Calculated properties

| formula | symmetry | case | functional | result |
|---|---|---|---|---|
| orthorhombic Ni5Si2 | Cccm | V_Ni^{0} (12-fold site), periodic cell with 28 atoms | SCAN+rVV10 | density of states within about 0.4 eV of the Fermi level 0.543 states/eV per atom |
| orthorhombic VWIr2 | Imma | - | HSE06 | density of states within about 0.4 eV of the Fermi level 0.409 states/eV per atom |
| tetragonal YTaCo4B4 | P4/mmm | V_B^{0} (5-fold site), periodic cell with 40 atoms | r²SCAN+rVV10 | density of states within about 0.4 eV of the Fermi level 0.542 states/eV per atom |
| orthorhombic Zr3B4 | Immm | - | HSE03 | density of states within about 0.4 eV of the Fermi level 0.382 states/eV per atom |
| triclinic ordered Hf3Te0.25S0.75 | P1 | - | optPBE-vdW | density of states within about 0.4 eV of the Fermi level 0.707 states/eV per atom; energy of mixing from Hf3Te and Hf3S in the I-4 structure 19.59 meV/atom |
| hexagonal Al3N2As | P6_3mc | Mg_Al (next to 4 N), on 1 of 24 sublattice sites | PBEsol | density of states within about 0.4 eV of the Fermi level 0.128 states/eV per atom |
| trigonal CoNiW2P4 | P-3m1 | V_W^{0}, periodic cell with 32 atoms | PBEsol | density of states within about 0.4 eV of the Fermi level 0.353 states/eV per atom |
| tetragonal ordered Ag3In0.5Al0.5 | P4/mmm | - | r2SCAN | density of states within about 0.4 eV of the Fermi level 0.292 states/eV per atom |
| tetragonal BaCu2GaS4 | I-42m | C_i^{0}, periodic cell with 32 atoms | optPBE-vdW | density of states within about 0.4 eV of the Fermi level 0.335 states/eV per atom |
| monoclinic La6SbAs5 | C2/m | - | r2SCAN | density of states within about 0.4 eV of the Fermi level 0.116 states/eV per atom |
| tetragonal Ti2Pd9Ge | P4/mmm | - | r²SCAN+SOC | density of states within about 0.4 eV of the Fermi level 0.313 states/eV per atom |
| hexagonal MoPt5 | P-62m | V_Pt^{0} (next to 3 Mo and 9 Pt), periodic cell with 36 atoms | r²SCAN+SOC | density of states within about 0.4 eV of the Fermi level 0.955 states/eV per atom |